[hybrid DFT (HSE06)] gallium-doped wurtzite Al0.83Sc0.17N (33.3% of cation sites), single-domain, fully relaxed Al24Ga16Sc8N48 supercell, one special quasi-random structure (remark: not checked against measurements): C11 = 340 GPa, C12 = 141 GPa, C13 = 120 GPa, C33 = 305 GPa, C44 = 100 GPa
[DFT (PBEsol)] polar orthorhombic (Pca21) HfO2 with Sc on 12.5% of the cation sites and Ta on 12.5% of the cation sites, stress-free, one quasi-random Hf24Sc4Ta4O64 cell, single domain, axis 1 the long one and 3 along the polarization as counted from fluorite (remark: not checked against measurements): C11 = 371 GPa, C22 = 389 GPa, C33 = 380 GPa, C23 = 127 GPa, C13 = 108 GPa, C12 = 143 GPa
[DFT (LDA)] wurtzite AlN with Zn on 4.17% of the cation sites and O on 4.17% of the anion sites, stress-free, one quasi-random Al46Zn2N46O2 cell, single domain (remark: not checked against measurements): C11 = 383 GPa, C12 = 141 GPa, C13 = 112 GPa, C33 = 365 GPa, C44 = 111 GPa
[r²SCAN+rVV10] HfO2:Gd (Pca2₁, 6.25% cation-site substitution, 1.56% of O sites vacant for charge balance), (111) thin film under +2% epitaxial strain, equal biaxial, one Hf30Gd2O63 SQS supercell, single-domain, Cartesian 1 along the longest lattice vector of the polar cell, 3 along +P with fluorite as the zero of polarization (remark: not checked against measurements): C11 = 299 GPa, C22 = 372 GPa, C33 = 371 GPa, C23 = 110 GPa, C13 = 79 GPa, C12 = 107 GPa
[DFT (r2SCAN)] dysprosium-doped wurtzite AlN (4.17% of cation sites), single-domain, fully relaxed Al46Dy2N48 supercell, one special quasi-random structure (remark: not checked against measurements): C11 = 381 GPa, C12 = 136 GPa, C13 = 110 GPa, C33 = 357 GPa, C44 = 114 GPa
[DFT (PBEsol)] (Zn, Ta)-codoped w-AlN with Zn on 4.17% and Ta on 2.08% of cation sites, single-domain, fully relaxed Al45Zn2TaN48 supercell, one special quasi-random structure (remark: not checked against measurements): C11 = 363 GPa, C12 = 136 GPa, C13 = 110 GPa, C33 = 335 GPa, C44 = 105 GPa
[r²SCAN+rVV10] ZrO2:Mn (Pca2₁, 6.25% cation-site substitution, 3.12% of O sites vacant for charge balance), fully relaxed, one Zr30Mn2O62 special quasirandom structure (SQS), single-domain, x_1 along the long axis and x_3 along P, with P referenced to fluorite (remark: not checked against measurements): C11 = 341 GPa, C22 = 356 GPa, C33 = 362 GPa, C23 = 123 GPa, C13 = 108 GPa, C12 = 135 GPa
[DFT (PBEsol)] polar orthorhombic HfO2 containing Si on 3.12% of cation sites and uncompensated V_O on 3.12% of O sites, fully relaxed, one Hf31SiO62 special quasirandom structure (SQS), single-domain, x_1 along the long axis and x_3 along P, with P referenced to fluorite (remark: not checked against measurements): C11 = 368 GPa, C22 = 382 GPa, C33 = 361 GPa, C23 = 130 GPa, C13 = 114 GPa, C12 = 148 GPa
[r²SCAN+rVV10] (Be, Sn)-codoped w-AlN with Be on 4.17% and Sn on 4.17% of cation sites, single-domain, fully relaxed Al44Be2Sn2N48 supercell, one special quasi-random structure (remark: not checked against measurements): C11 = 396 GPa, C12 = 137 GPa, C13 = 106 GPa, C33 = 376 GPa, C44 = 118 GPa
[hybrid DFT (HSE06)] dysprosium-doped wurtzite GaN (25% of cation sites), single-domain, fully relaxed Ga36Dy12N48 supercell, one special quasi-random structure (remark: not checked against measurements): C11 = 264 GPa, C12 = 126 GPa, C13 = 113 GPa, C33 = 253 GPa, C44 = 73 GPa
[r²SCAN+rVV10] (Mg, Ti)-codoped w-AlN with Mg on 8.33% and Ti on 8.33% of cation sites, (0001) growth plane, -1% biaxial strain, one quasi-random Al40Mg4Ti4N48 simulation cell, free of domain walls (remark: not checked against measurements): C11 = 384 GPa, C12 = 155 GPa, C13 = 117 GPa, C33 = 341 GPa, C44 = 107 GPa
[r²SCAN+rVV10] polar o-ZrO2 with 12.5% of the cations replaced by Ce, (111) thin film under +2% epitaxial strain, equal biaxial, one Zr28Ce4O64 SQS supercell, single-domain, Cartesian 1 along the longest lattice vector of the polar cell, 3 along +P with fluorite as the zero of polarization (remark: not checked against measurements): C11 = 278 GPa, C22 = 359 GPa, C33 = 358 GPa, C23 = 119 GPa, C13 = 83 GPa, C12 = 104 GPa
[DFT (PBEsol)] polar orthorhombic (Pca21) ZrO2 with Gd on 12.5% of the cation sites, Ge on 6.25% of the cation sites and compensating vacancies on 3.12% of the O sites, stress-free, one quasi-random Zr26Gd4Ge2O62 cell, single domain, axis 1 the long one and 3 along the polarization as counted from fluorite (remark: not checked against measurements; the polar phase is strongly distorted): C11 = 284 GPa, C22 = 349 GPa, C33 = 332 GPa, C23 = 115 GPa, C13 = 98 GPa, C12 = 117 GPa
[DFT (PBEsol)] ZrO2:Gd (Pca2₁, 6.25% cation-site substitution, 1.56% of O sites vacant for charge balance), (111) thin film under 0% epitaxial strain, equal biaxial, one Zr30Gd2O63 SQS supercell, single-domain, Cartesian 1 along the longest lattice vector of the polar cell, 3 along +P with fluorite as the zero of polarization (remark: not checked against measurements): C11 = 343 GPa, C22 = 366 GPa, C33 = 370 GPa, C23 = 130 GPa, C13 = 115 GPa, C12 = 144 GPa
[r²SCAN+rVV10] polar orthorhombic (Pca21) ZrO2 with Mo on 6.25% of the cation sites and compensating vacancies on 3.12% of the cation sites, stress-free, one quasi-random Zr29Mo2O64 cell, single domain, axis 1 the long one and 3 along the polarization as counted from fluorite (remark: not checked against measurements): C11 = 281 GPa, C22 = 330 GPa, C33 = 324 GPa, C23 = 104 GPa, C13 = 76 GPa, C12 = 104 GPa
[DFT (LDA)] boron-doped wurtzite AlN (16.7% of cation sites) with dopants only in alternate basal planes, Al40B8N48 supercell, zero stress, monodomain (remark: not checked against measurements): C11 = 385 GPa, C12 = 134 GPa, C13 = 120 GPa, C33 = 401 GPa, C44 = 123 GPa